Computed values

α-cristobalite SiO$_2$(101) functionalized with 4.9 NH$_2$ groups per square nanometer, reaction N-H* + MgCp2 → N-Mg(C5H5)* + CpH (first ligand exchange), 1.63 nm² cell | HSE06-D3(BJ)//r²SCAN+rVV10 (remark: not checked against measurements; a ligand has slipped in that state; the surface is metastable, as it has a lower form) | pre-reaction adsorption energy (negative = energetically favorable) -1.13 eV
hydrogen-covered GaN(000-1), reaction SiH2(g) + H* → SiH3* (insertion in a surface bond) at a surface N atom, H on three top atoms in four, 1.05 nm² cell | HSE06-D3(BJ)//r²SCAN+rVV10 (remark: not checked against measurements; a structure isn't fully relaxed) | ΔE$_{ads}$ before reaction (negative if bound) -2.97 eV | energy change on going from the separated reactants to the product -3.25 eV
clean Ti(0001), reaction SiMe3(NMe2) → SiMe3* + NMe2* (dissociative adsorption), 1.19 nm² cell | r²SCAN+rVV10 (remark: not checked against measurements; may bind too weakly, as it quenches the slab's magnetism in r2SCAN+rVV10; r2SCAN+rVV10's magnetism here may be an artefact) | ΔE$_{ads}$ before reaction (negative if bound) -0.96 eV
unpassivated clean InN(10-10) surface, reaction N2H4(g) → N2H3* + H* (dissociative adsorption; N2H3 goes to the In atom and H to the N atom) at two top atoms that face each other across a trough (bare In and bare N), 1.61 nm² cell | r²SCAN+rVV10 (remark: not checked against measurements) | ΔE$_{ads}$ before reaction (negative if bound) -1.92 eV | energy change on going from the separated reactants to the product -2.45 eV
adsorbate-free Y$_2$O$_3$(111) (bixbyite), ligand transfer O* + CCl4 → O-CCl3* + Cl*, which hands Cl to a top Y atom (originally bonded to 5 O), 1.94 nm² cell | rev-vdW-DF2//r²SCAN+rVV10 (remark: not checked against measurements) | adsorption energy of the reactant in the initial state, negative when bound -0.86 eV
rutile SnO$_2$(110), hydroxylated with 4.7 terminal OH/nm² and 4.7 bridging OH/nm², reaction O-ZnCl* + H2O → O-Zn(OH)* + HCl (co-reactant's ligand exchange; following O-H* + ZnCl2 → O-ZnCl* + HCl; the grafted Zn is bonded to one O and one OH of the surface), 1.29 nm² cell | HSE06-D3(BJ)//r²SCAN+rVV10 (remark: not checked against measurements; sensitive to the slab's thickness) | ΔE$_{ads}$ before reaction (negative if bound) -1.11 eV | ΔE$_{rxn}$ from the separated reactants to the separated products, at the most favourable site found 1.17 eV
a-Al$_2$O$_3$ with 7.2 F/nm², ligand transfer F* + NbCl5 → Cl* + NbFCl4, which hands Cl to a top Al atom (originally bonded to 2 O and 2 F), 1.11 nm² cell | rev-vdW-DF2//r²SCAN+rVV10 (remark: not checked against measurements; one patch of a glass that a learned potential made; the surface is metastable, as it has a lower form) | adsorption energy of the reactant in the initial state, negative when bound -1.15 eV | E$_{rxn}$, isolated reactants to isolated products 0.03 eV | ΔE from separated reactants to adsorbed products, prior to desorption -0.67 eV | energy change on desorption of the gaseous product 0.70 eV
H-covered diamond(110), reaction H(g) + H* → H2(g) (abstraction by a radical) at a surface C atom, 1.07 nm² cell | ωB97M-V//r²SCAN+rVV10 with a CCSD(T) cluster correction (remark: not checked against measurements) | ΔE$_{ads}$ before reaction (negative if bound) 0.06 eV | energy of reaction between isolated reactants and isolated products -0.24 eV | energy of the adsorbed products relative to the separated reactants, before desorption -0.33 eV | ΔE$_{des}$ of the gaseous product 0.10 eV
otherwise Cl-covered Si(001)-2×1, reaction B(CH3)3(g) → B(CH3)2* + CH3* (dissociative adsorption) at the two atoms of one dimer (bare Si and bare Si), 2.36 nm² cell | HSE06-D3(BJ)//r²SCAN+rVV10 with a ωB97M-V cluster correction (remark: not checked against measurements) | pre-reaction adsorption energy (negative = energetically favorable) -0.46 eV | relative energy of the product (non-interacting reactants taken as zero) -2.30 eV
Ge(100)-(2×1) surface with every surface dimer terminated by one Cl per atom, etch step (*Ge)GeCl3 + F(g) → *Ge• + GeCl3F(g) (F• breaking the last Ge-Ge back bond; once the site has reacted with 2 Cl2), 1.28 nm² cell | HSE06-D3(BJ)//r²SCAN+rVV10 with a ωB97M-V cluster correction (remark: not checked against measurements; includes the strain of a crowded layer) | adsorption energy of the reactant in the initial state, negative when bound -0.33 eV
LiF (100) surface, ligand transfer F* + BBr3 → Br* + BFBr2, which hands Br to a top Li atom (originally bonded to 5 F), 1.18 nm² cell | r²SCAN+rVV10 (remark: not checked against measurements) | adsorption energy of the reactant in the initial state, negative when bound -0.86 eV | E$_{rxn}$, isolated reactants to isolated products -0.36 eV | ΔE from separated reactants to adsorbed products, prior to desorption -0.77 eV | energy change on desorption of the gaseous product 0.41 eV
bare GaAs(110), reaction AlMe3 → AlMe2* + Me* (dissociative adsorption), 1.35 nm² cell | r²SCAN+rVV10 (remark: not checked against measurements) | ΔE$_{ads}$ before reaction (negative if bound) -1.24 eV | energy change on going from the separated reactants to the product -1.32 eV | reaction energy at the most stable site found, from separated reactants to product -1.42 eV
bare monoclinic HfO2(-111), reaction AlCl3 → AlCl2* + Cl* (dissociative adsorption), 1.31 nm² cell | HSE06-D3(BJ)//r²SCAN+rVV10 (remark: not checked against measurements) | pre-reaction adsorption energy (negative = energetically favorable) -3.78 eV | relative energy of the product (non-interacting reactants taken as zero) -3.79 eV
bare (100) facet of TiC, etch step CF4(g) → CF3 (near the surface, with no covalent bond to it) + F (on 1 Ti) (CF4 breaking its C-F bond), 1.21 nm² cell | r²SCAN+rVV10 (remark: not checked against measurements) | adsorption energy of the reactant in the initial state, negative when bound -0.28 eV | energy change from the separated reactants to the product 1.01 eV | relative energy of the most energetically favourable product found for the same dissociation (separated reactants taken as zero, bonding possibly unlike that in the equation) 0.37 eV
bare (0001) surface of hexagonal La$_2$O$_3$, etch step *LaBr2 + HBr(g) → *LaBr2-Br + H (on 1 O), where Br is shared with La (HBr splitting its H-Br bond; once the site has reacted with 2 HBr), 1.20 nm² cell | RPBE//r²SCAN+rVV10 (remark: not checked against measurements) | energy of adsorption before reaction (negative = favourable) 0.03 eV | E$_{rxn}$ (product minus isolated reactants) -1.39 eV
a-InGaZnO$_4$ slab with a surface OH concentration of 6.9 per nm², reaction O-ZnCl* + H2O → O-Zn(OH)* + HCl (co-reactant's ligand exchange; following O-H* + ZnCl2 → O-ZnCl* + HCl; the grafted Zn is bonded to one O and one OH of the surface), 1.16 nm² cell | HSE06-D3(BJ)//r²SCAN+rVV10 (remark: not checked against measurements; one patch of a glass that a learned potential made) | pre-reaction adsorption energy (negative = energetically favorable) -1.03 eV | E(separated products) − E(separated reactants) 1.54 eV | energy of the separated products relative to the separated reactants for the best site identified 0.93 eV
β-Si$_3$N$_4$(10-10) surface with 4.5 NH$_2$ groups and 4.5 NH groups per nm², etch step (*N)2SiF2 + HF(g) → (*N)SiF3 + *NH (HF breaking the Si-N back bond; once the site has reacted with 1 HF), 1.32 nm² cell | rev-vdW-DF2//r²SCAN+rVV10 (remark: not checked against measurements) | energy of adsorption before reaction (negative = favourable) -0.89 eV | E$_{rxn}$ (product minus isolated reactants) -0.92 eV
Ge(001) surface with a 2×1 surface unit cell and H termination, reaction Si2H6(g) + H* → SiH3* + SiH4(g) (exchange with a surface group; the molecule's Si atom gives one of its own H atoms to the leaving group, and takes the surface's) at a surface Sn atom next to Ge, 2.56 nm² cell | rev-vdW-DF2//r²SCAN+rVV10 (remark: not checked against measurements) | ΔE$_{ads}$ before reaction (negative if bound) -0.33 eV | energy of reaction between isolated reactants and isolated products -0.49 eV | energy of the adsorbed products relative to the separated reactants, before desorption -0.65 eV | ΔE$_{des}$ of the gaseous product 0.17 eV
unpassivated clean AlSb(110) surface, reaction H2O(g) → OH* + H* (dissociative adsorption; OH goes to the Al atom and H to the Sb atom) at two bonded surface atoms (bare Al and bare Sb), 1.61 nm² cell | ωB97M-V//r²SCAN+rVV10 (remark: not checked against measurements) | ΔE$_{ads}$ before reaction (negative if bound) -1.23 eV | energy change on going from the separated reactants to the product -0.94 eV
clean AlN(000-1) surface with aluminum adatoms in a (2×2) arrangement, reaction N2H4(g) → NH2* + NH2* (dissociative adsorption; NH2 goes to the Al adatom and NH2 to the N rest atom) at an adatom and the nearest rest atom (bare Al and bare N), 1.00 nm² cell | HSE06-D3(BJ)//r²SCAN+rVV10 (remark: not checked against measurements) | ΔE$_{ads}$ before reaction (negative if bound) -2.24 eV | energy change on going from the separated reactants to the product -3.28 eV
(110) surface of GaP, otherwise clean, reaction PH3(g) + Cl* → PH2* + HCl(g) (exchange with a surface group; the molecule's H atom bonds to the surface group's Cl atom, and the rest of the molecule stays on the surface) at a surface Ga atom, a neighbouring P bears H, 1.25 nm² cell | rev-vdW-DF2//r²SCAN+rVV10 (remark: not checked against measurements) | pre-reaction adsorption energy (negative = energetically favorable) -1.01 eV | E(separated products) − E(separated reactants) 0.92 eV | reaction energy ΔE$_r$ before product desorption, referenced to the separated reactants 0.54 eV | energy required to desorb the gaseous product 0.38 eV
unpassivated clean InP(110) surface, reaction H2Se(g) → SeH* + H* (dissociative adsorption; SeH goes to the In atom and H to the P atom) at two bonded surface atoms (bare In and bare P), 1.47 nm² cell | r²SCAN+rVV10 (remark: not checked against measurements) | ΔE$_{ads}$ before reaction (negative if bound) -0.93 eV | energy change on going from the separated reactants to the product -1.39 eV
hydroxylated anatase TiO2(001), with 4.7 terminal OH per nm², reaction OH* + NH3 → NH2* + H2O (surface group's replacement), 1.28 nm² cell | RPBE//r²SCAN+rVV10 (remark: not checked against measurements) | ΔE$_{ads}$ before reaction (negative if bound) -0.20 eV | energy of reaction between isolated reactants and isolated products 0.79 eV | energy of the adsorbed products relative to the separated reactants, before desorption 1.17 eV | ΔE$_{des}$ of the gaseous product -0.38 eV
MgF$_2$ (110) surface, ligand transfer F* + SiCl4 → Cl* + SiFCl3, which hands Cl to a top Mg atom (originally bonded to 5 F), 1.58 nm² cell | RPBE//r²SCAN+rVV10 (remark: not checked against measurements) | adsorption energy of the reactant in the initial state, negative when bound 0.23 eV | ΔE from separated reactants to adsorbed products, prior to desorption 0.88 eV
CoCl$_2$(10-14) with a single extra CoCl$_2$ formula unit, ligand transfer Cl* + HCOOH → HCOO* + HCl, which hands HCOO to the added Co atom (originally bonded to 4 Cl), 1.49 nm² cell | HSE06-D3(BJ)//r²SCAN+rVV10 (remark: not checked against measurements) | adsorption energy of the reactant in the initial state, negative when bound -1.27 eV | E$_{rxn}$, isolated reactants to isolated products 0.11 eV | ΔE from separated reactants to adsorbed products, prior to desorption -0.17 eV | energy change on desorption of the gaseous product 0.27 eV
amorphous GaF$_3$ (a-GaF$_3$), ligand transfer F* + SiCl4 → Cl* + SiFCl3, which hands Cl to a top Ga atom (originally bonded to 5 F), 1.39 nm² cell | ωB97M-V//r²SCAN+rVV10 (remark: not checked against measurements; one site of one small amorphous model) | adsorption energy of the reactant in the initial state, negative when bound -0.52 eV | E$_{rxn}$, isolated reactants to isolated products -0.92 eV | ΔE from separated reactants to adsorbed products, prior to desorption -1.36 eV | energy change on desorption of the gaseous product 0.43 eV
zb-ZnS(110), bare, etch step XeF2(g) → F (on 1 Zn) + XeF (on 1 S) (XeF2 breaking its Xe-F bond), 1.22 nm² cell | RPBE//r²SCAN+rVV10 (remark: not checked against measurements) | adsorption energy of the reactant in the initial state, negative when bound -0.04 eV | energy change from the separated reactants to the product 0.10 eV
hydroxylated m-ZrO$_2$(-111) (2.3 terminal OH, 2.3 bridging OH and 2.3 H$_2$O per nm²), reaction O-H* + ZnEt2 → O-ZnEt* + C2H6 (first ligand exchange), 1.33 nm² cell | rev-vdW-DF2//r²SCAN+rVV10 (remark: not checked against measurements) | ΔE$_{ads}$ before reaction (negative if bound) -0.57 eV | ΔE$_{rxn}$ from the separated reactants to the separated products, at the most favourable site found -1.56 eV
surface-fluorinated bixbyite In$_2$O$_3$(111) (F coverage: 3.4 atoms/nm²), ligand transfer F* + SnCl4 → Cl* + SnFCl3, which hands Cl to a top In atom (originally bonded to 3 O and 3 F), 1.78 nm² cell | r²SCAN+rVV10 (remark: not checked against measurements; the reagent may bind far more strongly at the surface's O) | adsorption energy of the reactant in the initial state, negative when bound -2.06 eV
Si0.5Ge0.5(100)-(2×1), with one F on each dimer atom, etch step F2(g) → F (on a further Ge and a further Si) + F (on the site's own Si), with the surface's Ge-Si parted (the first reaction of F2 near the Si-Ge dimer bond of (*Ge)2(*GeF)SiF), near the site: one Ge atom starts bonded to F at 1.74, Si at 2.40, Si at 2.41, Si at 2.46 Å, 1.22 nm² cell | HSE06-D3(BJ)//r²SCAN+rVV10 (remark: not checked against measurements; one random arrangement of the alloy) | adsorption energy of the reactant in the initial state, negative when bound 0.00 eV | energy change from the separated reactants to the product -6.61 eV